Calculated properties

LaCu$_{0.5}$Al$_{0.5}$O$_3$ in R$\bar{3}$c, substitutionally disordered alloy
functional: DFT (r2SCAN)
ΔE$_f$: -2.9 eV per atom

CuTe$_2$Br in P2$_1$/c
functional: r²SCAN+rVV10
ΔE$_f$: -0.2 eV per atom

W$_{0.5}$Fe$_{1.5}$B in I4/mcm, substitutionally disordered alloy
functional: DFT (r2SCAN)
ΔE$_f$: -0.2 eV per atom

GdAl$_{0.125}$Sc$_{0.875}$O$_3$ in Pnma, substitutionally disordered alloy
functional: DFT (r2SCAN)
ΔE$_f$: -3.8 eV per atom